Simulation summary

Formula & Functional & Nearest-neighbor Al distance at the lowest-energy site [Å] & Height above the topmost atom of the clean surface at the most stable adsorption site [Å] & Bader partial charge at the energetically preferred site [e] & abs(m$_{s}$) of the adatom from Hirshfeld partitioning, lowest-energy adsorption site [Bohr magnetons] \\
\hline
lone In ad-atom on Al(110) & r²SCAN+rVV10 & 2.91 & 1.72 & -0.20 & 0.00 \\